## Cu5In (P-62m), (10-10)-oriented surface, 4.0 Å slab
r²SCAN results
average distance from each atom to its closest neighbor: 2.491 Å
geometric slab thickness excluding atomic radii: 2.478 Å
shortest interatomic distance: 2.463 Å

## Sr2Mg6Sn3 (P-62m), (10-10) surface, 14.9 Å film
r²SCAN results
average distance from each atom to its closest neighbor: 2.985 Å
geometric slab thickness excluding atomic radii: 13.14 Å
shortest interatomic distance: 2.823 Å

## Sn4Bi2P (R-3m), (10-11)-oriented surface, 11.0 Å slab
r²SCAN results
average distance from each atom to its closest neighbor: 2.878 Å
geometric slab thickness excluding atomic radii: 10.78 Å
shortest interatomic distance: 2.606 Å

## Mn2Fe2Co (R-3m), (10-11)-oriented surface, 8.4 Å slab
PBEsol results
remark: doubtful
average distance from each atom to its closest neighbor: 2.370 Å
geometric slab thickness excluding atomic radii: 7.994 Å
shortest interatomic distance: 2.328 Å

## Sn2Te3 (R-3m), ultrathin sheet, 3L
r2SCAN+rVV10 results
average distance from each atom to its closest neighbor: 2.983 Å
thickness excluding van der Waals radii: 28.13 Å
average interlayer distance d: 10.41 Å

## LaCuO3 (Pbcm), (010)-oriented surface, 19.0 Å slab
HSE06 results
average distance from each atom to its closest neighbor: 1.938 Å
geometric slab thickness excluding atomic radii: 16.87 Å
shortest interatomic distance: 1.790 Å

## Ti3Nb2Al2 (R-3m), (10-11)-oriented surface, 7.6 Å slab
r²SCAN results
average distance from each atom to its closest neighbor: 2.668 Å
geometric slab thickness excluding atomic radii: 6.862 Å
shortest interatomic distance: 2.646 Å

## YInI6 (C2), ultrathin sheet, 1-layer
HSE06+D3 results
average distance from each atom to its closest neighbor: 2.946 Å
thickness excluding van der Waals radii: 3.450 Å
unit-cell parameter a: 7.490 Å

## TiV2C (Cmcm), (010)-oriented surface, 8.6 Å slab
r²SCAN results
average distance from each atom to its closest neighbor: 2.223 Å
geometric slab thickness excluding atomic radii: 7.661 Å
shortest interatomic distance: 2.171 Å

## RuInO4, (001) thin film, roughly 8 angstroms thick, using the ordered phase's crystallographic axes, outermost oxygen atoms replaced by sulfur
PBEsol results
average distance from each atom to its closest neighbor: 1.979 Å
thickness excluding van der Waals radii: 7.974 Å
first-neighbor distance from a substitutional site to the film's host atoms: 2.184 Å

## V11Fe (Immm), (001)-oriented surface, 12.4 Å slab
r²SCAN results
average distance from each atom to its closest neighbor: 2.476 Å
geometric slab thickness excluding atomic radii: 10.26 Å
shortest interatomic distance: 2.407 Å

## Ba4ZnO (Cmcm), (001) surface, 10.7 Å film
r²SCAN results
average distance from each atom to its closest neighbor: 2.647 Å
geometric slab thickness excluding atomic radii: 9.529 Å
shortest interatomic distance: 2.369 Å

## ZrTiN (C2/m), (001) surface, 9.9 Å film
r²SCAN results
average distance from each atom to its closest neighbor: 2.117 Å
geometric slab thickness excluding atomic radii: 7.564 Å
shortest interatomic distance: 2.028 Å

## Pt5Zn4Ga (P4/mmm), (101)-oriented surface, 8.4 Å slab
PBEsol results
average distance from each atom to its closest neighbor: 2.561 Å
geometric slab thickness excluding atomic radii: 7.954 Å
shortest interatomic distance: 2.491 Å

## Al5P3As2 (C2), (100)-oriented surface, 17.6 Å slab
r²SCAN results
average distance from each atom to its closest neighbor: 2.376 Å
geometric slab thickness excluding atomic radii: 16.96 Å
shortest interatomic distance: 2.315 Å

## Ag7Zn2Ga2 (Imm2), (010)-oriented surface, 11.7 Å slab
r²SCAN results
average distance from each atom to its closest neighbor: 2.674 Å
geometric slab thickness excluding atomic radii: 10.40 Å
shortest interatomic distance: 2.642 Å